bare Rh(111) slab, surface Rh atom (bonded to 9 Rh, and to Mo of the adsorbate; 0.1 Å above the adsorbate-free surface's top heavy atom) beside the adsorbed product of the step MoO2Cl2 → MoO2Cl* + Cl*, adsorbed at a surface density of 1.01 × 10¹⁴ per cm² by PBEsol ΔSCF on r²SCAN+rVV10 geometries (remark: its lab check passed, but had no case like this; the product may have lower forms) => Rh 3d5/2 core-electron binding energy (CEBE) from E_F on a scale anchored to one measured line 307.09 eV, ΔBE(Rh 3d5/2) vs. the substrate peak -0.13 eV